ordered W₀.₅Mo₀.₅Si₂ (C2/m, #12), (100) facet, 3.9 Å film by PBEsol → DOS near EF (about ±0.2 eV) 1.174 states/eV per atom
ordered CdS₀.₅Se₀.₅ (P3m1, #156) by r2SCAN → mean atomic volume 27.2 Å^3/atom
ilmenite-type KSbO₃, (101̄1) facet, 9.1 Å film by SevenNet-l3i5+D3(BJ) (machine-learned potential) → E_surf 0.89 J/m2
YSc2InN4 (I-4m2) by PBEsol (remark: doubtful) → mean clamped-ion dielectric constant 10.66
YSc₂N₃ (P4/mmm, #123), neutral Y vacancy, 48-atom cell, from the pure elements by LDA → ΔEf 9.43 eV
SnGeSi14 (R3) by PBE (remark: doubtful: it includes the strain energy of another functional's geometry) → energy of mixing ΔE_mix (reference states: GeSi₇ and SnSi₇, both in space group R3) 2.392 meV atom⁻¹
wurtzite GaSb (P6₃mc, #186), (112̄0) facet, 6.5 Å film by PBEsol → electron affinity 4.50 eV; vs experiment: GaSb (zinc blende, F-43m): electron affinity 4.06 eV
Ga₂AlSbAs₂ (Imm2, #44) by HSE06@PBE → calculated Eg^dir 0.809 eV
Ag2CO3 (P21/m) by HSE06@PBE → calculated E_gap 1.80 eV; vs experiment: band gap 2.5 eV (monoclinic)
Sn₅ZnO₆ (Pmm2, #25) by SevenNet-0+D3(BJ) (machine-learned potential) → B0 26 GPa
WVS₄ (P6̄m2, #187), neutral S vacancy (next to 3 W), 24-atom cell, from the pure elements by PET-OMat-S (machine-learned potential) (remark: doubtful: it includes the strain energy of another functional's geometry) → ΔEf 2.91 eV
alpha-WSi₂, (001) facet, 7.8 Å film by PBEsol → work function φ 4.54 eV; vs experiment: WSi2 (I4/mmm): work function 4.7 eV (approximate mid-value of reported values)